DFT results

## O at the grain boundary of a Σ13 (510)[001] symmetric tilt bicrystal of bcc W, interstitial, 1.3 solute atoms per nm²
r²SCAN + Landauer transport results
remark: this method missed its lab check on pure metals' clean boundaries; may not be converged
excess specific resistance relative to the clean boundary: 0.228 fΩ m²
AR: 1.02 fΩ m²
mean electron reflectance: 47.2 %
ballistic Landauer conductance per unit area: 0.4645 ×10¹⁵ S/m²

## Ag at the Σ7 (321)[-111] symmetric tilt grain boundary in fcc Rh, substituting for Rh, 1.23 solute atoms per nm²
LAK + Landauer transport results
remark: the same calculation in r2SCAN missed its lab check on pure metals' clean boundaries; may not be converged
excess specific resistance relative to the clean boundary: 0.008 fΩ m²
AR: 0.502 fΩ m²
mean electron reflectance: 53.9 %
ballistic Landauer conductance per unit area: 1.073 ×10¹⁵ S/m²

## Sn impurity at the hcp Ru (101̄3)[12̄10] symmetric tilt GB, substituting for Ru, 2.25 solute atoms per nm²
LAK + Landauer transport results
remark: the same calculation in r2SCAN missed its lab check on pure metals' clean boundaries; may not be converged
excess specific resistance relative to the clean boundary: 0.206 fΩ m²
AR: 0.524 fΩ m²
mean electron reflectance: 48.1 %
ballistic Landauer conductance per unit area: 0.9168 ×10¹⁵ S/m²

## Ag at the Σ3 (110) twist grain boundary in bcc Mo, substituting for Mo, 1.19 solute atoms per nm²
PBEsol + Landauer transport results
remark: the same calculation in r2SCAN missed its lab check on pure metals' clean boundaries; may not be converged
excess specific resistance relative to the clean boundary: 0.078 fΩ m²
AR: 0.819 fΩ m²
mean electron reflectance: 49.5 %
ballistic Landauer conductance per unit area: 0.6044 ×10¹⁵ S/m²

## Mo substituting for Al at the Σ5 (310)[001] symmetric tilt grain boundary in θ-CuAl2, 1.1 solute atoms per nm²
PBEsol + Landauer transport results
remark: the same calculation in r2SCAN missed its lab check on pure metals' clean boundaries; may include another fault beside the boundary; may not be converged
excess specific resistance relative to the clean boundary: 0.304 fΩ m²
AR: 0.751 fΩ m²
mean electron reflectance: 41.8 %
ballistic Landauer conductance per unit area: 0.5567 ×10¹⁵ S/m²

## substitutional B (Si site) at the (111) twin boundary of NiSi in the MnP structure, 0.88 solute atoms per nm²
r²SCAN + Landauer transport results
remark: this method missed its lab check on pure metals' clean boundaries; may not be converged
excess specific resistance relative to the clean boundary: 0.010 fΩ m²
AR: 1.56 fΩ m²
mean electron reflectance: 48.9 %
ballistic Landauer conductance per unit area: 0.3127 ×10¹⁵ S/m²

## carbon at a Σ5 (001) twist grain boundary in face-centered cubic iridium, interstitial, 2.71 solute atoms per nm²
r²SCAN + Landauer transport results
remark: this method missed its lab check on pure metals' clean boundaries; may not be converged
excess specific resistance relative to the clean boundary: -0.018 fΩ m²
AR: 0.586 fΩ m²
mean electron reflectance: 54.3 %
ballistic Landauer conductance per unit area: 0.9262 ×10¹⁵ S/m²

## Ta-decorated Σ19 (331)[11̄0] symmetric tilt GB in face-centred cubic Cu, substituting for Cu, 3.59 solute atoms per nm²
LAK + Landauer transport results
remark: the same calculation in r2SCAN missed its lab check on pure metals' clean boundaries; may not be converged
excess specific resistance relative to the clean boundary: 0.341 fΩ m²
AR: 0.604 fΩ m²
mean electron reflectance: 41.1 %
ballistic Landauer conductance per unit area: 0.6804 ×10¹⁵ S/m²